TiSi$_2$ (titanium disilicide) (space group Fddd, orthorhombic), substitutional Sb on the Si site at a stacking fault on the (001) plane, 1/4[110] shift, indexed in the cell with c > a > b
functional: DFT (r2SCAN)
Q$_{Bader}$(Sb), site nearest the fault plane: -0.59 e
nearest-neighbour distance of Sb at the site closest to the fault plane: 2.646 Å
QTAIM charge of Sb at a site remote from the fault: -0.58 e
Sb nearest-neighbour distance far from the fault plane: 2.627 Å
relaxation volume far from the fault: 9.6 Å^3

single Sb atom on freestanding 1H-TaS$_2$ monolayer with one S vacancy in the top S layer, adsorbed from below
functional: rev-vdW-DF2
Bader charge of Sb: 0.64 e
m$_{Hirshfeld}$(Sb): 0.00 Bohr magnetons
net spin moment: 0 Bohr magnetons
nearest-neighbor Sb–S distance: 2.53 Å
nearest-neighbor Sb–Ta distance: 2.93 Å

amorphous Si$_3$N$_4$ with one added Sb atom, q = 0, mean over supercells
functional: DFT (r2SCAN)
remark: a learned potential made the glass; the guest binds to a flaw of the glass in some cells
Bader charge of Sb at the start of migration: 0.62 e
total spin moment at the initial state (IS) of the hop: 1 Bohr magnetons
nearest-neighbor distance of Sb in the initial state of migration: 2.18 Å
strain energy of the glass in the initial state of migration: 3.94 eV

amorphous Ta$_{36}$Si$_{14}$N$_{50}$ with one added Sb atom, initially placed in the largest voids and relaxed, averaged over sites
functional: DFT (r2SCAN)
remark: a learned potential made the glass
net atomic charge of Sb at its resting site from Bader analysis: 0.06 e
Bader volume of Sb at its equilibrium site: 22.1 Å^3
atomic magnetic moment of Sb at a local energy minimum: 0.0 Bohr magnetons
nearest-neighbour distance from Sb at its equilibrium position: 2.34 Å

GaN (gallium nitride) (space group P6$_3$mc, hexagonal), antimony on the gallium site at the (10$\bar{1}$0) inversion domain boundary (IDB*), charge state 0
functional: DFT (r2SCAN)
Q$_{Bader}$(Sb), site nearest the fault plane: 1.60 e
nearest-neighbour distance of Sb at the site closest to the fault plane: 2.145 Å
QTAIM charge of Sb at a site remote from the fault: 1.54 e
Sb nearest-neighbour distance far from the fault plane: 2.093 Å
relaxation volume far from the fault: 11.4 Å^3

an extra Sb atom in hydrogenated amorphous silicon nitride (SiN:H) with 20% H, charge +3, mean over cells' lowest sites
functional: DFT (r2SCAN)
remark: the glass is a bond-switching model; the guest binds to a flaw of the glass in some cells
Bader charge of Sb: 1.71 e
net spin moment: 0 Bohr magnetons

SiC (silicon carbide) (space group P6$_3$mc, hexagonal), Sb_Si substitutional defect at a (0001) double Shockley SF (DSSF) with (6,2) stacking, 4H polytype, Zhdanov notation read towards the Si face, charge state +1
functional: r2SCAN (VASP)
Q$_{Bader}$(Sb), site nearest the fault plane: 1.7 e
d$_{min}$(Sb–C) at the site closest to the fault plane: 2.060 Å
off-site shift Δr(Sb) at the site closest to the fault: 0.00 Å
QTAIM charge of Sb at a site remote from the fault: 1.7 e
shortest nearest-neighbour distance d(Sb–C) at a site remote from the fault: 2.062 Å
Sb off-site displacement (far from the fault plane): 0.00 Å